wurtzite AlN [P6<sub>3</sub>mc, no. 186], substitutional titanium on the aluminum site, charge 0, spin 1/2, about Cs symmetry, nucleus: Al with 4 N at 1.86 to 1.90 Å, 3.17 Å from the atom with the most spin, mean of 2 alike / hybrid DFT (HSE06) (remark: the isotropic part lacks core polarization) / ²⁷Al isotropic hyperfine coupling constant 13.1 MHz / axial part b of the aluminum-27 hyperfine interaction (A∥ = A<sub>iso</sub> + 2b) 1.04 MHz